Computed values

r2SCAN+rVV10 run on tetragonal ordered In0.25Ga0.25Al0.5P (I-42m, tetragonal), (100) surface plane, t_film = 11.1 Å finished: calculated energy gap = 1.4 eV
DFT-r2SCAN run on tetragonal Fe2LuSi2 (I4/mmm, tetragonal), (100) surface plane, t_film = 3.9 Å finished: calculated energy gap = 0.0 eV
DFT-HSE06 run on rhombohedral GaTi2C (R3m, rhombohedral), (11-20) surface plane, t_film = 9.1 Å finished: calculated energy gap = 0.0 eV
HSE12 run on monoclinic GaInSe3 (P21/m, monoclinic) finished: calculated energy gap = 1.5 eV
r2SCAN+D3(BJ) run on NbW2S3TeSe2 (Cm) finished: calculated energy gap = 0.0 eV
DFT-HSE06 run on hexagonal NiPdGe (P-62m, hexagonal), (10-10) surface plane, t_film = 10.8 Å finished: calculated energy gap = 0.0 eV
HISS run on orthorhombic ordered Co2VSi1.5Ge0.5 (Amm2, orthorhombic) finished: calculated energy gap = 0.0 eV
r2SCAN+rVV10 run on cubic ZnCuAs (F-43m, cubic), (110) surface plane, t_film = 4.1 Å finished: calculated energy gap = 0.3 eV
DFT (LDA) run on monoclinic ordered WSe0.5Te1.5 (Pm, monoclinic), free-standing 2D crystal, 1 ML finished: calculated energy gap = 0.0 eV
DFT-HSE06 run on hexagonal InAu2La3Mg3 (P-62m, hexagonal), (10-10) surface plane, t_film = 6.5 Å finished: calculated energy gap = 0.0 eV
DFT-HSE06 run on Rb2Al2SeS3 (Pm) finished: calculated energy gap = 4.0 eV
DFT-HSE06 run on TaHfSi, (100)-cut slab, thickness: approx. 11 Å, indexing: ordered cell, substitution: Nb for outermost Ta finished: calculated energy gap = 0.0 eV